* protonolysis reaction SiH₂Cl₂(g) + H₂(g) → SiH₃Cl(g) + HCl(g): ωB97M-V//ωB97X-D3(BJ) ΔH of reaction at 298 K 82.2 kJ/mol, Gibbs free energy of the products relative to the reactants at 100 °C and 1 bar 74.8 kJ/mol, Gibbs free energy of the products relative to the reactants at 200 °C and 1 bar 73.1 kJ/mol, Gibbs free energy of the products relative to the reactants at 300 °C and 1 bar 71.7 kJ/mol, Gibbs free energy of the products relative to the reactants at 400 °C and 1 bar 70.4 kJ/mol
* pre-reaction complex of the gas-phase protolysis MoOCl₄ + CH₃CH₂OH → MoO(CH₃CH₂O)Cl₃ + HCl, singlet state: ωB97X-D3(BJ) Mo-Cl internuclear distance for the bond broken in going from reactants to products 2.31 Å, bond order (Mayer) of the Mo–Cl bond broken on going from reactants to products 1.03, H-O internuclear distance for the bond broken in going from reactants to products 0.97 Å, bond order (Mayer) of the H–O bond broken on going from reactants to products 0.94, Mo-O bond distance (bond that forms during the reaction) 2.39 Å, MBO(Mo–O) for the bond formed during the reaction 0.24
* hydroxylated α-Al₂O₃(0001) (15.3 bridging OH/nm²), C atom (in a molecule with no bond to the surface; bonded to 2 H and 2 C; one of 2 alike) of intact adsorbed Ru(EtCp)2, surface coverage 0.73 nm⁻²: r²SCAN on r²SCAN+rVV10 geometries atoms-in-molecules (AIM) charge on C in the ground state 0.07 e, Q_Bader of C (final state, incl. core-hole charge) -1.07 e, adsorbate Bader electron gain in the core-hole state (overstates charge transfer) 0.05
* bare Pt(111), ordered monolayer of the carboxylic acid C8H8O2 (R-COOH → RCOO* + ½ H2, R = benzyl), 4.28 molecules per nm², 2 per cell: optB88-vdW on rev-vdW-DF2 geometries (remark: not checked against measurements) reaction energy per molecule relative to the uncoated surface and gas-phase molecules (negative = favorable) -0.89 eV